First-principles data

When Tl₂In₃I₅ in C2/m is calculated with hybrid DFT (HSE06), the calculated direct band gap is 1.86 eV, the calculated fundamental gap including spin–orbit effects is 1.70 eV and the calculated lowest direct bandgap including spin-orbit interaction is 1.70 eV.

When La5MgZn4 in P4/mmm is calculated with DFT (r2SCAN), the La 5d PDOS at E_F (states/eV/La atom) is 1.46, the La 4f PDOS at E_F (states/eV/La atom) is 0.12 and the Zn 3d PDOS at E_F (states/eV/Zn atom) is 0.020.

When SrCrF₅ in P2₁2₁2₁ is calculated with r²SCAN+U shifted to the HSE06 gap, the direct absorption edge (α = 1 μm⁻¹) is 5.85 eV, the calculated offset of the absorption onset above the band gap is 0.04 eV, the direct absorption edge (α = 10 μm⁻¹) is 8.28 eV, the optical absorption coefficient for vertical transitions at a wavelength of 589 nm is 0.00 per μm and the theoretical maximum power conversion efficiency of a 0.5 μm thick solar cell from direct absorption is 0.0 %.

We ran hybrid DFT (HSE06) on BaGaGeH in P3m1 and found that its calculated direct band gap is 0.87 eV and its calculated fundamental gap including spin–orbit effects is 0.80 eV.

We ran hybrid DFT (HSE06) on antiperovskite Ca₃SnO in Pm-3m and found that its calculated direct band gap is 0.37 eV, its calculated fundamental gap including spin–orbit effects is 0.23 eV and its calculated lowest direct bandgap including spin-orbit interaction is 0.23 eV.

When CrNiAs in Pnma is calculated with DFT (r2SCAN), the Cr 3d PDOS at E_F (states/eV/Cr atom) is 0.25, the Ni 3d PDOS at E_F (states/eV/Ni atom) is 0.18, the As 4s PDOS at E_F (states/eV/As atom) is 0.017 and the As 4p PDOS at E_F (states/eV/As atom) is 0.11.

When Ba₄Pt₂Br in R-3m is calculated with r²SCAN+rVV10, the N(E_F) with SOC is 0.46 per eV per atom.

We ran DFT (r2SCAN) on BaLa₃Ru in C2/m and found that its L* value is 77, its a* coordinate in CIELAB color space is 2, its CIELAB yellow-blue coordinate b* is 1 and its metric chroma C*_ab is 2.

We ran DFT (r2SCAN) on K₂Ti(IO₃)₆ in R-3 and found that its elastic constant C11 is 66.7 GPa, its elastic constant C12 is 19.5 GPa, its elastic constant C13 is 7.5 GPa, its elastic constant C33 is 56.8 GPa, its elastic constant C44 is 21.9 GPa and its elastic constant C14 is 1.7 GPa.

When Y5Zn2Bi in I4/mcm is calculated with DFT (r2SCAN), the nearest-neighbour Y–Zn distance is 3.01 Å and the nearest-neighbour Y–Bi distance is 3.24 Å.

We ran DFT (r2SCAN) on TbNiIn in P-62m and found that its electric field gradient V_zz at In is -3.64 ×10²¹ V/m², its quadrupole asymmetry parameter for indium is 0.30, its magnitude of C_Q(In) is 67.9 MHz and its highest-frequency In NQR line is 11.2 MHz.

When C₇H₅BrN₂ in P2₁/c is calculated with r²SCAN+rVV10, the m_h at 5° to [001] is 5.8 m₀, the m_h* (5° from a*) is 12 m₀ and the hole effective mass along the b axis is 12 m₀.

When Dy₃PbC in Pm-3m is calculated with DFT (r2SCAN), the mean atomic volume is 23 Å³/atom.

When CrAsSe₃ in Pnma is calculated with r²SCAN+rVV10, the electron effective mass along [010] is 0.20 m₀, the electron effective mass along the c axis is 0.86 m₀ and the electron effective mass along [100] is 0.89 m₀.

We ran DFT (r2SCAN) on Cs3Y3PuO8 in R-3m and found that its average electron effective mass is 4.60 m₀.

When ZnMo₂O₇ in P2₁ is calculated with r²SCAN shifted to the HSE06 gap, the refractive index n (λ → ∞) is 2.01, the ε_inf is 4.05, the optical constant n at 589 nm is 2.07, the Δn (long-wavelength limit) is 0.092, the birefringence at 589 nm is 0.098 and the Abbe number is 25.